DFT results

| formula | system | method | remark | electron affinity measured from the bulk EC to the mean of the two surface vacuum levels [eV] |
|---|---|---|---|---|
| m-HfO2 (110) slab in vacuum (P21/c, 8 cation layers) | at -3% biaxial strain, bare | r2SCAN+rVV10 | not checked against measurements; the k-mesh can miss a band edge | 1.45 |